With SevenNet-0 (machine-learned potential), we obtain for a neutral Si-site vacancy (V_Si) in B20 FeSi (in the silicon-rich limit, using a cell of 32 atoms) a formation enthalpy of 2.5 eV.

Calculations on a neutral Ti-site vacancy (V_Ti) in Hf3TiN4 (space group I4/mmm, tetragonal) (pure-element reservoirs, 32-atom supercell) with DFT (PBE) yield a formation enthalpy of 1.6 eV.

Calculations on a neutral Hf antisite on the Ta site (Hf_Ta) in HfTa2NbC4 (space group C2/m, monoclinic) (pure-element reservoirs, 32-atom supercell) with PET-OMAD-S (machine-learned potential) yield a formation enthalpy of -0.8 eV.

Calculations on a neutral Ce-site vacancy (V_Ce) in Ce2LaO3 (space group P-3m1, trigonal) (pure-element reservoirs, 24-atom supercell) with MACE-MPA-0 (machine-learned potential) yield a formation enthalpy of 2.3 eV.

Calculations on a neutral Se-site vacancy (V_Se) (site 2 of 3) in WMo3S5Se3 (space group Cm, monoclinic) (pure-element reservoirs, 24-atom supercell) with MACE-MPA-0 (machine-learned potential) (remark: doubtful: it includes the strain energy of another functional's geometry) yield a formation enthalpy of 1.9 eV.

Calculations on a neutral S-on-Mo antisite (site 1 of 2) in WMoS3Te (space group P3m1) (36-atom cell, from the pure elements) with RPBE (remark: doubtful: it includes the strain energy of another functional's geometry) yield a formation enthalpy of 6.2 eV.

With DFT (PBE), we obtain for neutral O at an interstitial site (O_i) in MoN (space group P6_3/mmc, hexagonal) (in the molybdenum-rich limit, using a cell of 32 atoms) a formation enthalpy of 3.0 eV.

With vdW-DF-cx, we obtain for a neutral Ge-site vacancy (V_Ge) in Si7Ge (space group P-43m, cubic) (in the silicon-rich limit, using a cell of 32 atoms) (remark: doubtful: it includes the strain energy of another functional's geometry) a formation enthalpy of 3.8 eV.

With PBE+D3(BJ), we obtain for neutral Li at an interstitial site (Li_i) in zinc-blende CdO (in the oxygen-rich limit, using a cell of 32 atoms) (remark: doubtful: it includes the strain energy of another functional's geometry) a formation enthalpy of -2.1 eV.

With DFT (PBEsol), we obtain for a neutral Ge antisite on the Mo site (Ge_Mo) in MoGeSi (space group I4mm, tetragonal) (pure-element reservoirs, 27-atom supercell) (remark: doubtful: it includes the strain energy of another functional's geometry) a formation enthalpy of 4.9 eV.

Calculations on neutral O at an interstitial site (O_i) in Cu3Se2 (space group Cm, monoclinic) (in the copper-rich limit, using a cell of 30 atoms) with DFT (PBE) yield a formation enthalpy of 0.1 eV.

With PET-OMat-S (machine-learned potential), we obtain for a neutral Al-site vacancy (V_Al) (site 2 of 2) in GaAl2As3 (space group P3m1, trigonal) (pure-element reservoirs, 24-atom supercell) a formation enthalpy of 3.7 eV.

Calculations on a neutral Mg antisite on the Zr site (Mg_Zr) in Mg2ZrTiS6 (space group R3, rhombohedral) (pure-element reservoirs, 40-atom supercell) with r2SCAN meta-GGA yield a formation enthalpy of 4.3 eV.

With DFT (PBEsol), we obtain for a neutral Se-site vacancy (V_Se) (site 2 of 3) in Sn4S5Se3 (space group Cm, monoclinic) (pure-element reservoirs, 24-atom supercell) a formation enthalpy of 1.3 eV.

With SCAN, we obtain for a neutral C-site vacancy (V_C) in hexagonal WC (space group P-6m2, hexagonal) (in the carbon-rich limit, using a cell of 36 atoms) (remark: doubtful: it includes the strain energy of another functional's geometry) a formation enthalpy of 2.8 eV.

Calculations on a neutral Se-on-S antisite in NbPtSSe3 (space group P3m1) (24-atom cell, from the pure elements) with rev-vdW-DF2 (remark: doubtful: it includes the strain energy of another functional's geometry) yield a formation enthalpy of 0.5 eV.

With DFT (PBEsol), we obtain for a neutral Sb-site vacancy (V_Sb) in half-Heusler YNiSb (pure-element reservoirs, 24-atom supercell) a formation enthalpy of 4.5 eV.

With rev-vdW-DF2, we obtain for a neutral Se-site vacancy (V_Se) (site 3 of 4) in W3MoSe8 (space group P-6m2, hexagonal) (pure-element reservoirs, 36-atom supercell) a formation enthalpy of 3.1 eV.

Calculations on a neutral Ti-site vacancy (V_Ti) in TiP2S6 (space group Fdd2, orthorhombic) (pure-element reservoirs, 36-atom supercell) with SCAN (remark: doubtful: it includes the strain energy of another functional's geometry) yield a formation enthalpy of 7.5 eV.

With DFT (PBEsol), we obtain for a neutral Sr-site vacancy (V_Sr) in cubic SrTiO3 (space group Pm-3m, cubic) (pure-element reservoirs, 35-atom supercell) a formation enthalpy of 8.8 eV.

Calculations on neutral F at an interstitial site (F_i) in NaLiAl2Se4 (space group C222_1, orthorhombic) (pure-element reservoirs, 32-atom supercell) with DFT (PBEsol) yield a formation enthalpy of -2.7 eV.

Calculations on a neutral Sn vacancy in HfSnTe4 (space group I-4) (under -1.2% of biaxial strain in the (001) plane, 30-atom cell, from the pure elements) with DFT (PBEsol) (remark: doubtful: it includes the strain energy of another functional's geometry) yield a formation enthalpy of 1.0 eV.

Calculations on a neutral Ba-site vacancy (V_Ba) in Ba2OS (space group R-3m, rhombohedral) (pure-element reservoirs, 28-atom supercell) with optB88-vdW (remark: doubtful: it includes the strain energy of another functional's geometry) yield a formation enthalpy of 6.8 eV.

With PET-OMat-S (machine-learned potential), we obtain for a neutral Al-site vacancy (V_Al) (site 3 of 5) in WMoAl10 (space group P312, trigonal) (pure-element reservoirs, 36-atom supercell) a formation enthalpy of 1.5 eV.

With DFT (PBEsol), we obtain for a neutral S-site vacancy (V_S) (next to 4 Cd) in Cd2Zn2S3Se (space group P3m1, trigonal) (pure-element reservoirs, 32-atom supercell) a formation enthalpy of 2.7 eV.

With r2SCAN meta-GGA, we obtain for a neutral Ca-site vacancy (V_Ca) (site 2 of 2) in Ca3PbF8 (space group P4/mmm, tetragonal) (pure-element reservoirs, 24-atom supercell) (remark: doubtful: it includes the strain energy of another functional's geometry) a formation enthalpy of 11.8 eV.

With DFT (PBE), we obtain for a neutral O-site vacancy (V_O) (site 5 of 6) in InGa3O6 (space group Cm, monoclinic) (pure-element reservoirs, 30-atom supercell) a formation enthalpy of 4.2 eV.

With rVV10, we obtain for a neutral Se-site vacancy (V_Se) in GeSe (space group Pnma, orthorhombic) (32-atom supercell at +2% equibiaxial strain parallel to (100), Se-rich growth conditions) a formation enthalpy of 2.2 eV.

Calculations on a neutral C vacancy (site 1 of 3) in Ti8C5 (space group R-3m) (26-atom cell, C-rich) with DFT (PBE) (remark: doubtful: it includes the strain energy of another functional's geometry) yield a formation enthalpy of 2.8 eV.

Calculations on a neutral S-site vacancy (V_S) (site 2 of 3) in Hf2TiS6 (space group P-3m1, trigonal) (pure-element reservoirs, 36-atom supercell) with PBE+D3(BJ) yield a formation enthalpy of 2.6 eV.

Calculations on a neutral Pb-site vacancy (V_Pb) in SrCa3Pb12 (space group Im-3m, cubic) (pure-element reservoirs, 32-atom supercell) with TPSS (remark: doubtful: it includes the strain energy of another functional's geometry) yield a formation enthalpy of 1.1 eV.

With DFT (PBE), we obtain for a neutral Sb-site vacancy (V_Sb) (site 6 of 6) in Sb6SeTe8 (space group P1, triclinic) (pure-element reservoirs, 30-atom supercell) a formation enthalpy of 1.7 eV.